Computed values

When Hf4InGa [C2/m] is calculated with r2SCAN, the mean Hf–neighbor distance (10 nearest neighbors) is 3.080 angstrom.